Simulation summary

With HSE, we obtain for Bi_Zr in monoclinic zirconium oxide (charge 0, spin 1/2, about C1 symmetry, nucleus: O with 3 Zr at 2.16 to 2.27 Å and 1 Bi at 2.28 Å, 2.28 Å from the atom with the most spin) (remark: this charge is never the stable one) a net p-electron spin within the atom's projector augmented-wave sphere of 0.082 electrons.

Calculations on Lu_Hf in ferroelectric orthorhombic hafnium dioxide (charge 0, spin 1/2, about C1 symmetry, nucleus: O with 2 Hf at 2.03 to 2.14 Å and 1 Lu at 2.43 Å, 2.34 Å from the atom with the most spin) with HSE (remark: a lower, rearranged state exists; the defect's images may have set the spin's place; the electron may be partly the host's own) yield a net p-electron spin within the atom's projector augmented-wave sphere of 0.360 electrons.

With HSE, we obtain for Ni_B in zinc-blende boron nitride (charge +1, spin 1, about Cs symmetry, nucleus: N with 3 B at 1.53 to 1.57 Å and 1 Ni at 1.77 Å, 1.77 Å from the atom with the most spin, mean of 2 alike) a net p-electron spin within the atom's projector augmented-wave sphere of 0.151 electrons.

Calculations on the Al_Zr-N_O complex in ordered Hf0.5Zr0.5O2 (Pc) (polar orthorhombic phase, Hf and Zr in alternate (001) planes, charge +1, spin 1/2, on the O site with 1 Hf and 2 Zr at a mean 2.11 Å, about C1 symmetry, nucleus: O with 2 Hf at 2.03 to 2.13 Å and 1 Zr at 2.11 Å, 2.61 Å from the atom with the most spin) with HSE yield a net p-electron spin within the atom's projector augmented-wave sphere of 0.023 electrons.

With HSE, we obtain for the Y_Al-O_i complex in α-aluminium oxide (R-3c) (charge +2, spin 1, about C1 symmetry, nucleus: O with 3 Al at 1.80 to 1.89 Å and 1 Y at 2.21 Å, 2.16 Å from the atom with the most spin) a net p-electron spin within the atom's projector augmented-wave sphere of 0.192 electrons.